{"compound": "silicon", "space_group": "Fd-3m", "system": "interstitial Si in the core of the full 60° dislocation, Burgers vector 1/2⟨110⟩, line along ⟨110⟩, glide plane (111), core structure: glide set, with a 5/7 ring and its core atoms paired along the line, one defect per 15.4 Å of line", "method": "r2SCAN", "remark": "this method missed its lab check; the clean dislocation would itself be charged", "binding energy to the dislocation (positive if they attract, Fermi level at mid-gap, charge 0 at the core and +2 in the bulk) [eV]": 2.21}
{"compound": "gallium arsenide", "space_group": "F-43m", "system": "substitutional As on the Ga site at the Ga core of a Lomer dislocation, Burgers vector 1/2⟨110⟩, line along ⟨110⟩, glide plane (001), core structure: 5/7 ring, one defect per 16.0 Å of line", "method": "HSE06 on r²SCAN geometries", "remark": "the same calculation in r2SCAN missed its lab check in Si; includes the potential of a charged line, which depends on the cell; the crystal between the cell's cores is strongly sheared", "binding energy to the dislocation (positive if they attract, Fermi level 0.28 eV above the valence band) [eV]": 2.18, "binding energy to the dislocation (positive if they attract, Fermi level 0.69 eV above the valence band) [eV]": 1.99}
{"compound": "SiC", "space_group": "F-43m", "system": "Si on C's site at the C core of the 90° Shockley partial, Burgers vector 1/6⟨112⟩, line along ⟨110⟩, glide plane (111), core structure: glide set, with the double-period reconstruction, one defect per 12.3 Å of line", "method": "HSE06 on r²SCAN geometries", "remark": "the same calculation in r2SCAN missed its lab check in Si", "binding energy to the dislocation (positive if they attract, Fermi level 0.55 eV above the valence band) [eV]": 3.51, "binding energy to the dislocation (positive if they attract, Fermi level 2.23 eV above the valence band) [eV]": 3.08}
{"compound": "InP", "space_group": "F-43m", "system": "interstitial Cu at the perfect screw dislocation, Burgers vector 1/2⟨110⟩, line along ⟨110⟩, core structure: glide set, reconstructed with a double period, one defect per 16.7 Å of line", "method": "dielectric-dependent r²SCAN hybrid on r²SCAN geometries", "remark": "the same calculation in r2SCAN missed its lab check in Si; the core shifts or is rebuilt, so it depends on the defects' spacing", "binding energy to the dislocation (positive if they attract, charge +1) [eV]": 0.93}
{"compound": "aluminum nitride", "space_group": "P63mc", "system": "C substituting for Al at an a-type threading edge dislocation (TED), Burgers vector 1/3⟨11-20⟩, line along [0001], glide plane (1-100), core structure: 4 ring, one defect per 10.0 Å of line", "method": "dielectric-dependent r²SCAN hybrid on r²SCAN geometries", "remark": "the same calculation in r2SCAN missed its lab check in Si; the clean core has a lower form, which was corrected for; the core shifts or is rebuilt, so it depends on the defects' spacing", "binding energy to the dislocation (positive if they attract, charge +1) [eV]": 5.27}